r²SCAN predicts that Hf3RuCN3 (Pm-3m) has a D(E) averaged from about 0.2 eV below to about 0.2 eV above EF of 0.226 states/eV per atom. MN12-SX predicts that SrPbCu2P2 (P-3m1) has a D(E) averaged from about 0.2 eV below to about 0.2 eV above EF of 0.137 states/eV per atom. r²SCAN predicts that Ta2WB4 (Immm) has a volumetric mass density of 13.83 g/cm³, a mean nearest-neighbour (NN) spacing of 2.044 angstrom, a length of lattice vector a of 3.119 angstrom, a unit-cell parameter b of 3.259 angstrom, a unit-cell edge length c of 13.91 angstrom and a mean W-site bond distance (CN = 12) of 2.437 angstrom. PET-OMat-S (machine-learned potential) predicts that Ba2Te2SeS (P1) ((001)-plane biaxial strain: +1.2%) has an atomic volume of 38.3 Å^3/atom. r2SCAN+D3(BJ)-ATM predicts that Sn3Si2 (R3m) has an atomic volume of 28.4 Å^3/atom. optB88-vdW predicts that CsRbV2P4 (F-43m) has a bulk modulus K of 46 GPa. HSE06+D3(BJ) gives As4SeS3Cl4 (Cm) a calculated band-gap energy of 1.90 eV. MACE-MPA-0 (machine-learned potential) predicts that CsRbTlInO4 (P2/m) has a bulk modulus K of 74 GPa. PBEsol+DMFT predicts that CaCoRuGe2 (I-4m2) has a largest persistent d-electron local moment in the paramagnet of 0.162 μB, a largest instantaneous d-shell moment m_inst of 1.428 μB and a mass enhancement m*/m of 1.237. PBEsol predicts that HfTi4NbN6 (P4/mmm) has an elastic constant C33 of 642.1 GPa, an elastic constant C44 of 144.8 GPa, a VRH Poisson's ratio of 0.239, a polycrystalline P-wave velocity of 8.450 km s⁻¹, a transverse elastic wave velocity in the polycrystal of 4.950 km s⁻¹ and a Debye temperature derived from elastic moduli of 760.1 K. PBE0 predicts that mercuric telluride (HgTe) (P42/mnm) (+1.5% equibiaxial strain in (001), other strain components zero) has a strain energy of 3.949 meV/atom and an average of the two in-plane principal stresses (tension taken as positive) of 1.107 GPa. evGW@r2SCAN predicts that Na2LaBiTeS3 (Pm) (uniaxial strain ε = +0.5% along [001]) has a calculated minimum direct energy gap of 3.304 eV. SevenNet-0 (machine-learned potential) predicts that NbV3Pt6Zn2 (I4mm) has a highest phonon frequency at q = 0 for the cell used in the calculation of 213.7 cm^-1 and a ΔE_mix vs. P4/mmm V2Pt3Zn and P4/mmm Nb2Pt3Zn of 6.264 meV/atom. r²SCAN gives β-AlGaO3 a GH of 94.31 GPa, a Young's modulus (Voigt–Reuss–Hill average) of 243.7 GPa, a highest phonon frequency at q = 0 for the cell used in the calculation of 810.9 cm^-1, a ΔE_mix vs. C2/m Ga2O3 and C2/m Al2O3 of 13.50 meV/atom, a VRH Poisson's ratio of 0.292 and a polycrystalline P-wave velocity of 8.191 km s⁻¹. HSE06 predicts that MgLa2ZrO6 (R-3) has a formation energy per atom of -3.41 eV/atom. vdW-DF-C09 predicts that Cs2Na2Mg4As3P (I4mm) (at 4 GPa) has a calculated band-gap energy of 0.97 eV.